First-principles data

formula & space group & method & result \\
\hline
La$_2$Ni$_3$Ga$_5$ & Ibam, #72 & r2SCAN & E$_{surf}$ for the lowest-energy termination of the most easily formed face 1.06 J m⁻² \\
Sc$_2$NiAl$_8$ & P4/mmm, #123 & r2SCAN & E$_{surf}$ for the lowest-energy termination of the most easily formed face 1.32 J m⁻²; work function ϕ of the energetically favoured termination of the easiest-to-form crystal face 4.29 eV \\
BeCdSn$_2$As$_4$ & I$\bar{4}$2m, #121 & r2SCAN & E$_{surf}$ for the lowest-energy termination of the most easily formed face 0.38 J m⁻² \\
ScZr$_{11}$ & P6/mmm, #191 & r2SCAN & E$_{surf}$ for the lowest-energy termination of the most easily formed face 1.56 J m⁻²; work function ϕ of the energetically favoured termination of the easiest-to-form crystal face 3.17 eV \\
Nb$_3$Se$_3$S & P6$_3$/m, #176 & r2SCAN+rVV10 & E$_{surf}$ for the lowest-energy termination of the most easily formed face 0.52 J m⁻²; work function ϕ of the energetically favoured termination of the easiest-to-form crystal face 4.92 eV \\
ScMg$_2$Pt & Cmcm, #63 & r2SCAN & E$_{surf}$ for the lowest-energy termination of the most easily formed face 0.73 J m⁻²; work function ϕ of the energetically favoured termination of the easiest-to-form crystal face 3.28 eV \\
U$_3$NbC$_4$ & Pm$\bar{3}$m, #221 & optB86b-vdW & E$_{surf}$ for the lowest-energy termination of the most easily formed face 1.81 J m⁻²; work function ϕ of the energetically favoured termination of the easiest-to-form crystal face 2.53 eV \\
Sc$_{10}$Ge$_3$Sb$_3$ & P$\bar{6}$2m, #189 & r2SCAN & E$_{surf}$ for the lowest-energy termination of the most easily formed face 0.68 J m⁻²; work function ϕ of the energetically favoured termination of the easiest-to-form crystal face 3.92 eV \\